Relaxed structures from a DFT study of Ge on Sb's site at the Sb core of the 90° Shockley partial in GaSb (F-43m)

They can include metastable forms and reference structures, such as a clean host or a free molecule. Learned potentials proposed many of the starting structures, and made any amorphous part.

The defect in the dipole's cell (Ga288GeSb287), relaxed in r2SCAN:
576
Lattice="21.2393 -21.3152 0.0118 23.7565 21.3152 -0.032 0 0 17.3492" pbc="T T T"
Sb 22.114 -18.206 0.012
Ga 24.592 -17.308 0.011
Sb 24.483 -14.651 0.008
Sb 16.967 -14.64 0.008
Ga 19.476 -13.75 0.012
Ga 26.951 -13.717 0.002
Sb 11.88 -11.1 0.019
Sb 19.441 -11.087 0.009
Sb 26.918 -11.075 -0.001
Ga 21.95 -10.205 0.005
Sb 29.428 -7.562 -0.006
Sb 21.985 -7.544 0.006
Ga 24.493 -6.654 0.001
Ga 31.919 -6.693 0.014
Ga 9.306 -6.621 0.017
Ga 16.982 -6.646 0
Sb 9.214 -3.954 0.018
Sb 24.617 -3.993 0.001
Sb 31.966 -4.046 0.005
Ga 4.146 -3.103 0.018
Ga 19.657 -3.107 0
Sb 20.015 -0.459 0.001
Ga 1.223 0.449 0.033
Sb 22.861 3.103 -0.004
Sb 38.339 3.057 -0.002
Sb 15.521 3.233 -0.001
Ga 33.081 3.892 0.048
Ga 25.388 4.006 -0.008
Ga 40.832 4.014 -0.013
Ga 18 4.056 0
Sb 33.099 6.592 0.018
Sb 18.069 6.689 0.005
Sb 25.505 6.665 -0.003
Ga 28.029 7.543 -0.001
Ga 35.625 7.517 -0.01
Ga 20.554 7.564 -0.003
Sb 13.123 10.184 -0.017
Sb 20.575 10.211 0.002
Sb 28.066 10.209 -0.002
Ga 15.606 11.055 0.024
Ga 23.063 11.108 -0.007
Ga 30.583 11.096 0.011
Sb 23.022 13.765 -0.01
Sb 30.557 13.768 -0.005
Ga 18.049 14.576 -0.016
Ga 25.515 14.655 -0.012
Sb 25.406 17.315 -0.019
Ga 20.392 18.182 -0.019
Sb 3.766 -0.446 0.098
Ga 8.597 0.432 0.079
Sb 15.575 13.692 0.061
Ga 34.469 -3.256 0.185
Ga 14.952 0.673 0.337
Sb 34.976 -0.67 0.641
Ga 12.661 0.661 1.337
Sb 37.605 -0.655 1.904
Sb 13.229 -3.86 2.003
Sb 11.878 3.152 2.024
Sb 30.625 -11.098 2.145
Ga 13.173 -6.55 2.095
Ga 15.859 -3.045 2.142
Sb 31.105 -0.498 2.103
Sb 23.739 -0.444 2.148
Ga 26.295 0.454 2.081
Ga 42.498 0.468 2.135
Sb 26.644 3.103 2.149
Ga 29.219 3.955 2.149
Ga 7.03 4.056 2.121
Ga 14.291 4.145 2.133
Ga 9.416 7.59 2.099
Sb 21.646 17.29 2.148
Ga 24.116 18.194 2.147
Sb 18.379 -18.194 2.176
Ga 20.869 -17.295 2.181
Sb 20.745 -14.641 2.176
Sb 28.186 -14.62 2.153
Ga 15.651 -13.797 2.178
Ga 23.239 -13.755 2.173
Sb 15.648 -11.107 2.171
Sb 23.198 -11.099 2.17
Ga 33.126 -10.283 2.16
Ga 10.623 -10.166 2.192
Ga 18.172 -10.208 2.18
Ga 25.688 -10.202 2.171
Sb 33.112 -7.659 2.163
Sb 10.635 -7.466 2.18
Sb 18.211 -7.534 2.186
Sb 25.715 -7.55 2.169
Ga 20.74 -6.657 2.177
Ga 28.21 -6.67 2.16
Sb 5.454 -3.968 2.195
Sb 20.868 -3.993 2.183
Sb 28.307 -4.015 2.159
Ga 37.995 -3.267 2.163
Ga 30.805 -3.155 2.181
Ga 23.397 -3.094 2.166
Ga 7.964 -3.022 2.229
Sb 16.414 -0.429 2.243
Ga 18.907 0.447 2.202
Ga 5.079 0.458 2.248
Sb 4.592 3.102 2.169
Sb 19.153 3.104 2.172
Ga 36.925 3.852 2.163
Ga 21.651 3.999 2.168
Sb 29.301 6.634 2.158
Sb 36.881 6.564 2.154
Sb 21.767 6.656 2.167
Sb 14.352 6.756 2.169
Ga 31.845 7.497 2.199
Ga 16.848 7.563 2.174
Ga 24.267 7.559 2.165
Sb 16.851 10.196 2.188
Sb 24.306 10.22 2.165
Sb 31.87 10.196 2.177
Ga 19.33 11.087 2.17
Ga 26.812 11.113 2.164
Sb 19.287 13.734 2.168
Sb 26.788 13.778 2.16
Ga 21.761 14.636 2.16
Ga 29.297 14.681 2.167
Sb 23.765 20.853 2.156
Ga 35.587 -6.809 2.276
Sb 34.285 2.999 2.283
Sb 35.553 -4.181 2.377
Sb 7.67 -0.358 2.414
Ga 33.559 0.422 2.591
Sb 12.671 -0.378 3.87
Ga 12.077 -2.975 4.226
Sb 41.214 -0.465 4.244
Ga 29.879 0.441 4.23
Ga 38.631 0.445 4.194
Ga 10.674 4.105 4.223
Sb 22.122 -18.203 4.349
Sb 16.964 -14.653 4.342
Sb 24.476 -14.654 4.343
Ga 19.475 -13.762 4.343
Ga 26.956 -13.766 4.336
Sb 19.443 -11.1 4.341
Sb 26.904 -11.12 4.335
Ga 29.387 -10.251 4.32
Ga 14.391 -10.16 4.329
Ga 21.952 -10.215 4.339
Sb 21.988 -7.555 4.338
Sb 29.381 -7.619 4.329
Sb 14.411 -7.465 4.302
Ga 31.883 -6.847 4.333
Ga 24.491 -6.656 4.335
Sb 31.881 -4.231 4.331
Sb 24.613 -4 4.331
Ga 19.623 -3.085 4.348
Ga 27.12 -3.109 4.325
Sb 27.389 -0.454 4.3
Ga 1.242 0.459 4.326
Sb 15.441 3.102 4.277
Sb 22.876 3.104 4.332
Sb 38.311 3.092 4.318
Sb 8.203 3.226 4.323
Ga 17.927 3.986 4.334
Ga 25.405 4.002 4.322
Ga 40.833 4.001 4.306
Sb 18.037 6.641 4.342
Sb 10.654 6.734 4.253
Sb 25.521 6.668 4.327
Ga 20.528 7.531 4.333
Ga 35.628 7.503 4.334
Ga 13.128 7.6 4.336
Ga 28.046 7.554 4.324
Sb 13.117 10.222 4.341
Sb 20.561 10.184 4.333
Sb 28.091 10.23 4.326
Ga 23.048 11.092 4.333
Ga 30.614 11.139 4.336
Sb 23.01 13.75 4.329
Sb 30.622 13.831 4.328
Ga 18.05 14.598 4.346
Ga 25.502 14.641 4.325
Sb 25.382 17.298 4.318
Ga 20.402 18.199 4.313
Ga 24.599 -17.304 4.35
Sb 11.881 -11.109 4.354
Ga 16.957 -6.608 4.352
Ga 9.388 -6.501 4.357
Sb 39.209 -4.069 4.359
Sb 17.049 -3.934 4.362
Sb 9.412 -3.789 4.358
Ga 4.113 -3.117 4.351
Sb 3.752 -0.457 4.351
Sb 19.997 -0.438 4.421
Ga 15.156 0.43 4.392
Ga 22.55 0.451 4.356
Sb 30.439 3.059 4.353
Sb 33.093 6.587 4.403
Ga 15.619 11.035 4.368
Sb 15.598 13.661 4.409
Ga 34.29 -3.287 4.548
Ga 33.063 3.888 4.462
Ga 8.786 0.659 4.685
Sb 33.803 -0.693 5.065
Ga 11.07 0.648 5.691
Sb 31.152 -0.671 6.258
Sb 37.653 -0.507 6.437
Ga 42.484 0.455 6.416
Sb 11.822 3.138 6.372
Ga 9.427 7.575 6.442
Sb 18.353 -18.205 6.513
Ga 20.85 -17.308 6.516
Sb 20.734 -14.651 6.517
Sb 28.185 -14.612 6.521
Ga 23.23 -13.767 6.515
Ga 15.698 -13.746 6.51
Sb 15.671 -11.073 6.494
Sb 23.187 -11.11 6.512
Sb 30.629 -11.103 6.487
Ga 10.623 -10.171 6.522
Ga 18.192 -10.197 6.508
Ga 25.677 -10.219 6.502
Ga 33.117 -10.249 6.522
Sb 25.697 -7.569 6.506
Sb 33.108 -7.624 6.532
Sb 10.634 -7.473 6.522
Sb 18.229 -7.533 6.503
Ga 20.753 -6.657 6.505
Ga 28.191 -6.709 6.501
Ga 13.169 -6.554 6.492
Sb 28.257 -4.066 6.504
Sb 5.428 -4.001 6.509
Sb 20.881 -3.998 6.501
Sb 13.218 -3.861 6.48
Ga 30.749 -3.273 6.485
Ga 37.956 -3.172 6.511
Ga 23.409 -3.1 6.502
Ga 7.925 -3.049 6.506
Sb 23.761 -0.452 6.515
Ga 26.273 0.473 6.497
Sb 4.592 3.116 6.509
Sb 19.13 3.092 6.506
Sb 26.626 3.118 6.503
Ga 14.307 4.004 6.462
Ga 21.642 3.985 6.497
Ga 29.179 3.997 6.498
Ga 37.034 3.981 6.528
Ga 7.041 4.068 6.519
Sb 21.761 6.647 6.501
Sb 14.331 6.654 6.485
Sb 29.286 6.663 6.505
Sb 36.946 6.652 6.502
Ga 16.817 7.528 6.512
Ga 24.265 7.544 6.496
Ga 31.824 7.536 6.543
Sb 16.84 10.17 6.536
Sb 24.303 10.206 6.498
Sb 31.862 10.22 6.515
Ga 19.325 11.058 6.502
Ga 26.81 11.093 6.495
Sb 19.295 13.705 6.499
Sb 26.776 13.758 6.491
Ga 21.76 14.642 6.496
Ga 29.282 14.652 6.49
Sb 21.65 17.302 6.488
Ga 24.123 18.205 6.487
Sb 23.794 20.869 6.462
Ga 35.594 -6.796 6.585
Ga 15.813 -3.006 6.554
Sb 7.334 -0.433 6.612
Ga 4.853 0.454 6.556
Ga 18.682 0.45 6.581
Sb 34.516 3.053 6.639
Sb 35.559 -4.167 6.662
Sb 16.077 -0.347 6.737
Ga 35.224 0.476 6.976
Sb 11.068 -0.411 8.203
Sb 14.444 -7.515 8.639
Ga 11.716 -3.005 8.552
Sb 27.568 -0.458 8.599
Sb 41.38 -0.468 8.623
Ga 30.165 0.437 8.565
Ga 38.896 0.434 8.552
Sb 30.482 3.084 8.639
Ga 10.689 4.086 8.558
Sb 10.646 6.714 8.609
Ga 13.133 7.556 8.649
Sb 22.115 -18.206 8.687
Ga 24.592 -17.308 8.686
Sb 24.484 -14.651 8.683
Sb 16.968 -14.639 8.685
Ga 19.477 -13.75 8.687
Ga 26.951 -13.717 8.677
Sb 11.881 -11.098 8.695
Sb 19.441 -11.087 8.684
Sb 26.918 -11.075 8.675
Ga 14.403 -10.194 8.668
Ga 21.95 -10.205 8.681
Ga 29.411 -10.206 8.655
Sb 29.428 -7.561 8.671
Sb 21.984 -7.544 8.681
Ga 24.492 -6.655 8.677
Ga 31.92 -6.693 8.693
Ga 9.306 -6.621 8.691
Ga 16.982 -6.645 8.675
Sb 39.198 -4.102 8.659
Sb 9.214 -3.954 8.692
Sb 17.106 -3.983 8.669
Sb 24.614 -3.993 8.677
Sb 31.97 -4.045 8.698
Ga 4.147 -3.103 8.691
Ga 19.658 -3.107 8.675
Ga 27.127 -3.097 8.672
Sb 20.016 -0.459 8.676
Ga 1.224 0.45 8.706
Ga 22.533 0.455 8.66
Sb 8.267 3.11 8.658
Sb 22.861 3.103 8.671
Sb 38.34 3.061 8.686
Sb 15.521 3.233 8.674
Ga 25.388 4.007 8.671
Ga 40.835 4.015 8.665
Ga 18 4.055 8.675
Sb 33.1 6.593 8.701
Sb 18.069 6.689 8.68
Sb 25.505 6.666 8.672
Ga 28.028 7.544 8.676
Ga 35.626 7.519 8.671
Ga 20.555 7.564 8.671
Sb 13.123 10.184 8.659
Sb 20.576 10.211 8.676
Sb 28.066 10.21 8.672
Ga 15.606 11.056 8.704
Ga 23.063 11.107 8.667
Ga 30.583 11.097 8.685
Sb 23.023 13.765 8.664
Sb 30.556 13.768 8.669
Ga 18.05 14.574 8.66
Ga 25.516 14.655 8.662
Sb 25.406 17.315 8.655
Ga 20.394 18.181 8.659
Sb 3.767 -0.446 8.771
Ga 8.597 0.432 8.753
Ga 33.086 3.893 8.762
Sb 15.575 13.693 8.752
Ga 34.473 -3.243 8.885
Ga 14.952 0.672 9.011
Sb 34.955 -0.661 9.422
Ga 12.661 0.661 10.011
Sb 37.62 -0.664 10.588
Sb 13.229 -3.859 10.678
Sb 11.878 3.152 10.698
Sb 28.187 -14.62 10.827
Ga 23.239 -13.755 10.848
Sb 15.649 -11.107 10.846
Sb 23.198 -11.099 10.845
Sb 30.626 -11.096 10.82
Ga 33.127 -10.281 10.835
Ga 25.688 -10.202 10.846
Sb 33.114 -7.656 10.842
Sb 25.715 -7.55 10.845
Ga 28.21 -6.67 10.837
Ga 13.174 -6.549 10.769
Sb 28.308 -4.017 10.839
Ga 37.979 -3.282 10.844
Ga 23.397 -3.094 10.843
Ga 15.859 -3.045 10.816
Sb 31.15 -0.505 10.808
Sb 23.741 -0.444 10.826
Ga 26.298 0.455 10.773
Ga 42.506 0.469 10.813
Sb 4.592 3.103 10.844
Sb 19.153 3.103 10.846
Sb 26.646 3.104 10.826
Ga 36.909 3.85 10.849
Ga 21.651 3.999 10.843
Ga 29.22 3.959 10.84
Ga 7.03 4.056 10.795
Ga 14.291 4.145 10.807
Sb 29.3 6.637 10.836
Sb 36.882 6.563 10.832
Sb 21.767 6.656 10.841
Sb 14.352 6.756 10.844
Ga 9.416 7.591 10.774
Ga 16.848 7.562 10.849
Ga 24.267 7.559 10.84
Sb 24.306 10.221 10.84
Ga 19.331 11.087 10.845
Ga 26.812 11.114 10.838
Sb 19.288 13.733 10.844
Sb 26.788 13.778 10.835
Ga 21.762 14.635 10.835
Ga 29.297 14.681 10.841
Sb 21.648 17.289 10.825
Ga 24.118 18.193 10.822
Sb 23.771 20.853 10.831
Sb 18.381 -18.194 10.853
Ga 20.871 -17.294 10.856
Sb 20.746 -14.641 10.852
Ga 15.65 -13.797 10.855
Ga 10.623 -10.163 10.867
Ga 18.172 -10.208 10.855
Sb 10.635 -7.464 10.854
Sb 18.212 -7.533 10.861
Ga 20.74 -6.657 10.852
Sb 5.454 -3.967 10.869
Sb 20.868 -3.993 10.858
Ga 30.802 -3.151 10.875
Ga 7.964 -3.022 10.904
Sb 16.414 -0.429 10.917
Ga 18.907 0.447 10.876
Ga 5.079 0.458 10.923
Ga 31.843 7.504 10.878
Sb 16.853 10.195 10.865
Sb 31.869 10.201 10.851
Ga 35.58 -6.782 10.96
Sb 34.288 2.965 10.977
Sb 35.526 -4.153 11.099
Sb 7.67 -0.358 11.088
Ga 33.597 0.377 11.484
Sb 12.671 -0.378 12.545
Ga 12.077 -2.974 12.9
Sb 41.221 -0.466 12.918
Ga 29.912 0.416 12.937
Ga 38.641 0.437 12.874
Ga 10.674 4.105 12.897
Sb 10.654 6.735 12.928
Sb 22.123 -18.202 13.024
Ga 24.6 -17.303 13.025
Sb 16.964 -14.654 13.017
Sb 24.477 -14.653 13.018
Ga 19.474 -13.762 13.018
Ga 26.957 -13.764 13.011
Sb 11.881 -11.108 13.028
Sb 19.443 -11.1 13.016
Sb 26.906 -11.118 13.01
Ga 14.391 -10.159 13.004
Ga 21.952 -10.215 13.014
Ga 29.389 -10.245 12.995
Sb 21.989 -7.555 13.013
Sb 29.387 -7.613 13.004
Sb 14.411 -7.464 12.977
Ga 31.886 -6.829 13.008
Ga 24.492 -6.655 13.011
Ga 16.957 -6.607 13.027
Ga 9.388 -6.5 13.032
Sb 31.907 -4.219 13.008
Sb 39.209 -4.072 13.035
Sb 24.614 -3.999 13.007
Sb 17.048 -3.934 13.037
Sb 9.412 -3.788 13.033
Ga 4.114 -3.117 13.025
Ga 19.623 -3.085 13.023
Ga 27.12 -3.106 13.004
Sb 3.753 -0.457 13.026
Sb 27.409 -0.455 12.98
Ga 1.243 0.459 13.002
Ga 22.548 0.452 13.032
Sb 30.448 3.048 13.029
Sb 15.44 3.102 12.952
Sb 22.875 3.104 13.007
Sb 38.311 3.085 12.993
Sb 8.203 3.226 12.998
Ga 17.927 3.985 13.008
Ga 25.404 4.002 12.998
Ga 40.829 4 12.981
Sb 18.038 6.64 13.016
Sb 25.521 6.668 13.002
Ga 20.528 7.531 13.008
Ga 35.625 7.505 13.009
Ga 13.129 7.6 13.011
Ga 28.045 7.558 13
Sb 13.117 10.223 13.015
Sb 20.561 10.184 13.008
Sb 28.091 10.233 13.001
Ga 15.618 11.039 13.041
Ga 23.048 11.092 13.008
Ga 30.613 11.143 13.011
Sb 23.011 13.749 13.004
Sb 30.621 13.833 13.002
Ga 18.049 14.598 13.021
Ga 25.502 14.641 13
Sb 25.383 17.298 12.993
Ga 20.401 18.198 12.988
Sb 19.995 -0.438 13.096
Ga 15.156 0.43 13.066
Ga 33.069 3.895 13.139
Sb 33.091 6.592 13.076
Sb 15.596 13.665 13.082
Ga 34.259 -3.113 13.243
Ga 8.786 0.659 13.359
Ge 33.806 -0.713 13.741
Ga 11.07 0.648 14.366
Sb 31.295 -0.662 14.901
Sb 11.822 3.138 15.046
Ga 30.757 -3.232 15.139
Sb 37.634 -0.51 15.098
Ga 42.484 0.453 15.091
Ga 14.307 4.004 15.137
Ga 9.427 7.576 15.116
Sb 23.794 20.868 15.138
Sb 18.353 -18.206 15.186
Ga 20.85 -17.308 15.191
Sb 20.734 -14.65 15.191
Sb 28.185 -14.612 15.195
Ga 15.692 -13.75 15.184
Ga 23.231 -13.766 15.189
Sb 15.67 -11.076 15.168
Sb 23.188 -11.108 15.186
Sb 30.63 -11.102 15.161
Ga 10.623 -10.169 15.197
Ga 18.19 -10.198 15.182
Ga 25.678 -10.215 15.176
Ga 33.117 -10.247 15.196
Sb 25.702 -7.565 15.18
Sb 33.108 -7.623 15.203
Sb 10.634 -7.472 15.197
Sb 18.228 -7.534 15.177
Ga 35.588 -6.777 15.25
Ga 20.752 -6.657 15.18
Ga 28.196 -6.698 15.174
Ga 13.169 -6.553 15.167
Sb 28.272 -4.056 15.177
Sb 5.428 -4.001 15.184
Sb 20.881 -3.998 15.176
Sb 13.218 -3.86 15.155
Ga 37.946 -3.168 15.179
Ga 23.409 -3.1 15.177
Ga 7.925 -3.049 15.181
Ga 15.812 -3.006 15.228
Sb 23.762 -0.452 15.189
Ga 4.853 0.454 15.232
Ga 26.275 0.469 15.167
Sb 4.592 3.116 15.184
Sb 19.13 3.092 15.181
Sb 26.628 3.116 15.176
Ga 21.642 3.986 15.171
Ga 29.183 3.996 15.163
Ga 37.014 3.967 15.195
Ga 7.042 4.068 15.194
Sb 21.761 6.648 15.176
Sb 36.942 6.642 15.173
Sb 14.331 6.654 15.159
Sb 29.286 6.663 15.177
Ga 16.818 7.527 15.185
Ga 24.265 7.544 15.17
Ga 31.822 7.541 15.213
Sb 16.841 10.169 15.207
Sb 24.303 10.206 15.173
Sb 31.861 10.224 15.189
Ga 19.326 11.059 15.177
Ga 26.809 11.094 15.171
Sb 19.295 13.704 15.174
Sb 26.776 13.759 15.167
Ga 21.76 14.642 15.171
Ga 29.282 14.653 15.165
Sb 21.651 17.301 15.162
Ga 24.123 18.205 15.162
Sb 35.54 -4.149 15.299
Sb 7.334 -0.432 15.288
Ga 18.68 0.45 15.255
Sb 34.508 3.015 15.292
Sb 16.076 -0.347 15.411
Ga 35.131 0.386 15.472
Sb 11.068 -0.411 16.878
Ga 11.716 -3.005 17.227
Ga 30.185 0.416 17.153
Ga 38.882 0.429 17.209
Ga 10.689 4.086 17.233
Ga 14.402 -10.195 17.342
Ga 29.411 -10.206 17.329
Sb 14.444 -7.515 17.313
Sb 39.197 -4.1 17.323
Sb 17.106 -3.983 17.344
Ga 27.128 -3.093 17.338
Sb 27.578 -0.456 17.265
Sb 41.371 -0.468 17.295
Ga 22.53 0.455 17.331
Sb 8.267 3.11 17.333
Sb 30.481 3.071 17.302
Sb 10.646 6.714 17.283
Ga 13.133 7.556 17.324
